First-principles data

1. Ti2CuLiO3 in P4/mmm: r²SCAN current spin polarization P (majority minus minority) 0.0 %, smallest unscreened plasma frequency for any polarisation direction 3.30 eV, maximum plasma frequency over all directions 4.73 eV, product of bulk resistivity and electron mean free path 13.1 10⁻¹⁶ Ω m², resistivity × electron MFP, best axis 11.6 10⁻¹⁶ Ω m², resistivity–mean free path product along the least favorable axis 17.5 10⁻¹⁶ Ω m²
2. Cu2Sb-type FeMnAs: r²SCAN current spin polarization P (majority minus minority) 0.0 %, smallest unscreened plasma frequency for any polarisation direction 0.15 eV, maximum plasma frequency over all directions 1.06 eV, product of bulk resistivity and electron mean free path 238.6 10⁻¹⁶ Ω m², resistivity × electron MFP, best axis 161.6 10⁻¹⁶ Ω m², r.m.s. velocity on the Fermi surface 3.47 10⁵ m/s
3. Bi2AgLa in P4/nmm: r2SCAN+rVV10 current spin polarization P (majority minus minority) 0.0 %
4. Ti2TaSi in I-4: r²SCAN current spin polarization P (majority minus minority) 0.0 %, smallest unscreened plasma frequency for any polarisation direction 1.14 eV, maximum plasma frequency over all directions 1.39 eV, product of bulk resistivity and electron mean free path 55.8 10⁻¹⁶ Ω m², resistivity × electron MFP, best axis 44.3 10⁻¹⁶ Ω m², resistivity–mean free path product along the least favorable axis 64.1 10⁻¹⁶ Ω m²
5. Bi5PdLi4 in P4/mmm: r2SCAN+rVV10 current spin polarization P (majority minus minority) 0.0 %, r.m.s. velocity on the Fermi surface 11.11 10⁵ m/s, smallest unscreened plasma frequency for any polarisation direction 2.65 eV, product of bulk resistivity and electron mean free path 12.8 10⁻¹⁶ Ω m², resistivity × electron MFP, best axis 9.4 10⁻¹⁶ Ω m², resistivity–mean free path product along the least favorable axis 45.6 10⁻¹⁶ Ω m²
6. ReZrSc2C4 in Immm: r2SCAN+rVV10 current spin polarization P (majority minus minority) 0.0 %, r.m.s. velocity on the Fermi surface 4.69 10⁵ m/s, smallest unscreened plasma frequency for any polarisation direction 2.02 eV, product of bulk resistivity and electron mean free path 17.8 10⁻¹⁶ Ω m², resistivity × electron MFP, best axis 9.3 10⁻¹⁶ Ω m², resistivity–mean free path product along the least favorable axis 45.0 10⁻¹⁶ Ω m²
7. Rb2Au2Cl5 in P-1: r²SCAN current spin polarization P (majority minus minority) 0.0 %, smallest unscreened plasma frequency for any polarisation direction 0.01 eV, largest r2SCAN plasma frequency ω_p over all directions 3.65 eV, product of bulk resistivity and electron mean free path 116.1 10⁻¹⁶ Ω m², resistivity × electron MFP, best axis 38.7 10⁻¹⁶ Ω m², r.m.s. velocity on the Fermi surface 10.53 10⁵ m/s
8. Au2LaK2Se2 in R-3m: r²SCAN current spin polarization P (majority minus minority) 0.0 %, smallest unscreened plasma frequency for any polarisation direction 0.05 eV, maximum plasma frequency over all directions 3.26 eV, product of bulk resistivity and electron mean free path 78.3 10⁻¹⁶ Ω m², resistivity × electron MFP, best axis 52.2 10⁻¹⁶ Ω m², electron group velocity at the Fermi surface 11.30 10⁵ m/s
9. La2C2I in Pnma: r²SCAN current spin polarization P (majority minus minority) 0.0 %, smallest unscreened plasma frequency for any polarisation direction 0.66 eV, maximum plasma frequency over all directions 4.08 eV, product of bulk resistivity and electron mean free path 37.7 10⁻¹⁶ Ω m², resistivity × electron MFP, best axis 17.9 10⁻¹⁶ Ω m², resistivity–mean free path product along the least favorable axis 183.4 10⁻¹⁶ Ω m²
10. InTi4N3 in P-6m2: r²SCAN current spin polarization P (majority minus minority) 0.0 %, smallest unscreened plasma frequency for any polarisation direction 1.50 eV, maximum plasma frequency over all directions 1.72 eV, product of bulk resistivity and electron mean free path 53.6 10⁻¹⁶ Ω m², resistivity × electron MFP, best axis 45.3 10⁻¹⁶ Ω m², resistivity–mean free path product along the least favorable axis 58.9 10⁻¹⁶ Ω m²
11. ZnZr5Sb3 in P63/mcm: r²SCAN current spin polarization P (majority minus minority) 0.0 %, smallest unscreened plasma frequency for any polarisation direction 2.43 eV, maximum plasma frequency over all directions 2.52 eV, product of bulk resistivity and electron mean free path 30.1 10⁻¹⁶ Ω m², resistivity × electron MFP, best axis 29.9 10⁻¹⁶ Ω m², resistivity–mean free path product along the least favorable axis 30.5 10⁻¹⁶ Ω m²
12. Sn3Zr5 in P63/mcm: r²SCAN current spin polarization P (majority minus minority) 0.0 %, smallest unscreened plasma frequency for any polarisation direction 2.10 eV, maximum plasma frequency over all directions 3.07 eV, product of bulk resistivity and electron mean free path 29.5 10⁻¹⁶ Ω m², resistivity × electron MFP, best axis 20.1 10⁻¹⁶ Ω m², resistivity–mean free path product along the least favorable axis 38.5 10⁻¹⁶ Ω m²